compound, space group, case, method, remark, E_f [eV atom⁻¹]
Sc6Ni2Ru3, Immm, -, DFT-LDA, doubtful: it includes the strain energy of another functional's geometry, -0.49
Tl2GeSe3, P-1, -, SOGGA, doubtful: it includes the strain energy of another functional's geometry, -0.30
SbS2, C2/m, started as C2, r²SCAN+D3(BJ), -, -0.33
Zr2GeSb3, P-4m2, -, GGA-PBEsol, -, -0.66
Fe5GaCd2, P4/mmm, -, GGA-PBEsol, -, 0.26
C12H24N2Te2, P-1, -, PET-OMAD-S+D3(BJ) (machine-learned potential), -, -0.11
Sc6SnGeSe4, C2/m, -, SevenNet-l3i5 (machine-learned potential), -, -1.33
BaCu2GeS4, I-42m, -, GGA-PBEsol, -, -0.80
Cd3STe2, Imm2, -, PET-OMat-S (machine-learned potential), -, -0.50
Ru2NiCu2Al5, Cm, -, r²SCAN+rVV10, -, -0.37
Pb2Zn3SnS6, P3m1, -, GGA-PBEsol, -, -0.47
C4H9PO4S, Pc, -, rVV10, -, -0.52
CoPt2Ni3Si6, P4mm, -, DFT-LDA, doubtful: it includes the strain energy of another functional's geometry, -0.54
InGaAl8As4Bi6, Pm, -, OFR2, doubtful: it includes the strain energy of another functional's geometry, -0.13
Mg2SnHg2Se5, R3m, -, HSE06 hybrid DFT, doubtful: it includes the strain energy of another functional's geometry, -0.66
ScAlSb2, P63mc, -, mBEEF, doubtful: it includes the strain energy of another functional's geometry, -0.41
Ga2B2N3As, R3m, -, PET-OMAD-S (machine-learned potential), -, -0.35
BaAg2GeSSe3, P1, -, LAK, doubtful: it includes the strain energy of another functional's geometry, -0.89
Sr2Co2As3, C2/m, -, GGA-PBE, -, -0.63
NbIrCo2, Amm2, -, optB88-vdW, doubtful: it includes the strain energy of another functional's geometry, -0.34
C12H10Cl2ZnN2O4, P-1, -, SevenNet-l3i5+D3(BJ) (machine-learned potential), -, -0.45
AuPd4, R-3m, -, GGA-PBEsol, -, -0.01
Hf10Si6C, P-31m, -, r2SCAN meta-GGA, -, -0.87
Ta3WAs4, Cc, -, GGA-PBEsol, -, -0.42
Ta5Sn3, I4/mcm, -, r²SCAN+rVV10, doubtful: it includes the strain energy of another functional's geometry, -0.02
Zr4S6SeTe, P3m1, -, MS-B86bl, doubtful: it includes the strain energy of another functional's geometry, -1.43
Y2CoNi, P4/mmm, -, GGA-PBEsol, -, -0.23
Cd3Zn2STe4, R3m, -, HSE06 hybrid DFT, -, -0.58
FeAsP, P2/m, -, WC, doubtful: it includes the strain energy of another functional's geometry, -0.43
Y2Mn3NiSi4, P-4m2, -, r2SCAN meta-GGA, doubtful, -0.69
CaPdGa, P2_1/c, -, SevenNet-0 (machine-learned potential), -, -0.72
La4RhAg2In, R-3m, -, PET-OMAD-S (machine-learned potential), -, -0.54